First-principles data

formula	functional	remark	ε(0)
non-crystalline indium tungsten oxide (In0.92W0.08O1.62)	r²SCAN	a learned potential made the glass	17.9
non-crystalline SiLiOx (Si:Li = 80:20)	r²SCAN	a learned potential made the glass	4.82
non-crystalline Ge–Sb–Se–S (13 at.% Ge, 35 at.% Sb, 16 at.% Se and 36 at.% S)	r²SCAN	a learned potential made the glass	17.4
amorphous Ge29Ga14Se40Te17	r²SCAN	a learned potential made the glass	17.1